Calculated properties

Crystal, Space group, Method, CBM effective mass [mₑ]
C10H15N3S8, P1, r2SCAN+D4, 3.10
TlLi2BiCl6, R-3, r²SCAN, 0.85